Computed values

bare β-Si3N4(0001), surface Si atom (bonded to 3 N and H; 0.4 Å below the adsorbate-free surface's top heavy atom) beside intact adsorbed B2H6, coverage 0.67 per nm²
functional: PBEsol ΔSCF on r2SCAN+rVV10 geometries
remark: its lab check passed, but had no case like this; the surface is metastable, as it has a lower form; at best metastable, as a reacted form is lower
core-level Si 2p3/2 binding energy (from the vacuum level of the adsorbate-free surface, calibrated to one measured line): 107.04 eV
core-level Si 2p3/2 binding-energy shift (relative to the substrate's own line): 0.32 eV

silicon (111) surface with one CH3 bonded to every outermost atom, surface Si atom (bonded to 3 Si, and to C of the adsorbate; 1.9 Å below the adsorbate-free surface's top heavy atom) beside reacted C2H4 (turned into C3H7 (with CH3 from the slab, on Si)), coverage 0.87 × 10¹⁴ cm⁻²
functional: HSE06 ΔSCF on r2SCAN+rVV10 geometries
remark: other products may be lower
core-level Si 2p3/2 binding energy (from the vacuum level of the adsorbate-free surface, calibrated to one measured line): 103.37 eV
core-level Si 2p3/2 binding-energy shift (relative to the substrate's own line): 0.23 eV

Si0.5Ge0.5(100)-(2×1) with the dangling bond of every dimer atom saturated by one Cl, surface Si atom (bonded to Cl, Ge and Si, and to O of the adsorbate; 2.3 Å below the adsorbate-free surface's top heavy atom) beside intact adsorbed O2, coverage 0.82 × 10¹⁴ cm⁻²
functional: r2SCAN ΔSCF on r2SCAN+rVV10 geometries
remark: one random arrangement of the alloy; at best metastable, as a reacted form is lower; a bond of the surface opens
core-level Si 2p3/2 binding energy (from the vacuum level of the adsorbate-free surface, calibrated to one measured line): 106.94 eV
core-level Si 2p3/2 binding-energy shift (relative to the substrate's own line): 1.63 eV
initial-state part of the Si 2p3/2 shift (relative to the substrate's own line): 1.13 eV
final-state (screening) part of the Si 2p3/2 shift (relative to the substrate's own line): 0.50 eV